DFT results

Q: What does rev-vdW-DF2 give for the CH₃CH(CH₃)OH* → CH₃C(CH₃)OH* + H* step on an Ir(111) slab with 2.5 Me-amd per nm² already adsorbed (1.61 nm² cell, Me-amd: N,N'-dimethylacetamidinate)?
A: The d(C–H) at the transition state for the bond being cleaved is 1.61 Å, the ν_imag of the transition state (magnitude, slab frozen) is 808 cm-1, the Q_ads^TS (Bader, net) is -0.01 e and the zero-point energy correction to the forward activation energy is -0.16 eV.

Task: estimate the rev-vdW-DF2 result for the reaction CH3OH* → CH2OH* + H* on Rh(211) precovered with 2.8 CH2CHCH2 per nm² (1.07 nm² cell).
Answer: d(C–H) at the transition state for the bond being cleaved 1.48 Å, ν_imag of the transition state (magnitude, slab frozen) 923 cm-1, Q_ads^TS (Bader, net) -0.02 e and zero-point energy correction to the forward activation energy -0.16 eV